compound, symmetry, functional, volume [A^3/atom]
Mn3Co, P-1, r2SCAN, 13.0